First-principles data

Formula; System; Method; Remark; Transition level above valence band of amorphous SiO2 (0/-1) [eV]; Transition level below conduction band of amorphous SiO2 (0/-1) [eV]
near-interfacial H_i defect in the SiO2-on-4H-SiC(1-100) structure; 0.9 Å from interface 1 in a-SiO2, bonded to 1 O for q = +1 and to 1 O for q = -1; HSE06; "one site in one model; a metastable level; the H stays a proton, with its electrons on the stack's own atoms; this method missed its lab check"; 3.83; 3.64